DFT results

Calculations on orthorhombic Ba1 Cu2 Eu1 Ga4 (space group Amm2, No. 38) with GGA-PBEsol yield a ΔH_mix relative to BaCuGa2 (Cmcm) and EuCuGa2 (Cmcm) of 33.23 meV/atom, an isotropic Poisson ratio (VRH) of 0.300, a polycrystalline longitudinal elastic wave velocity v_l of 3.619 km s⁻¹, a polycrystalline shear wave velocity of 1.933 km s⁻¹ and a Debye temperature from elastic constants of 234.5 K.